DFT results

When the (0001) surface of VCo2Ni in R-3m is calculated with the study of a molecule's splitting in DFT (RPBE, on a path from the gas that only a learned potential relaxed) (remark: on the VNi3 side of (0001)), the RPBE activation energy for H2S dissociation from the gas phase is 0.00 eV.
We ran RPBE on the (110) surface of FeCo2B in Pnma (remark: on (110), with the saddle 0.30 eV below the gas) and found that its RPBE activation energy for H2S dissociation from the gas phase is 0.00 eV.
We ran RPBE on the (11-21) surface of Ni6Si2B in P-62m (remark: on the NiB side of (11−21)) and found that its RPBE activation energy for H2S dissociation from the gas phase is 0.00 eV.